Calculated properties

According to DD-PBE0 on HSE06 geometries, interstitial Au in α-quartz SiO2 (P3221) (charge 0, spin 1/2, about C1 symmetry, nucleus: O with 2 Si at 1.61 to 1.71 Å, 2.51 Å from the atom with the most spin) (remark: this charge is never the stable one) has a ¹⁷O hyperfine coupling (A_xx + A_yy + A_zz)/3 of -97.6 MHz, an anisotropic ¹⁷O hyperfine coupling constant b (A∥ = a + 2b) of -24.1 MHz, a ¹⁷O quadrupolar coupling constant C_Q of -4.91 MHz and a net spin within the atom's Voronoi cell of 0.147 electrons.